DFT results

1. hydroxylated monoclinic HfO2(001), with 7.6 bridging OH per nm², F atom (bonded to B, and to Hf of the surface) of intact adsorbed BF3, coverage 0.95 per nm²: PBEsol ΔSCF on r2SCAN+rVV10 geometries (remark: not checked against measurements) F 1s binding energy shift relative to F bonded to B in gas-phase BF3 -3.50 eV